Calculated properties

Compound & Symmetry & System & Functional & Remark & Midgap formation energy [eV] \\
\hline
marcasite FeS2 & Pnnm & As on S's site, in the growth that favours it most & r²SCAN with HSE06 band edges & further charges may be stable & 0.49 \\
monoclinic indium(III) selenide & Cc & H at an interstitial site, at the chemical potential limit most favorable to the defect & r²SCAN+rVV10 with HSE06 band edges & further charges may be stable & 0.80 \\
trigonal SrZn2As2 (strontium zinc arsenide) & P-3m1 & Li dopant on a Sr site, at the chemical potential limit most favorable to the defect & r²SCAN with HSE06 band edges & - & -0.11 \\
tetragonal MgGa2SiN4 & I-42m & Ga-site vacancy, at the chemical potential limit most favorable to the defect & r²SCAN with HSE06 band edges & - & 6.94 \\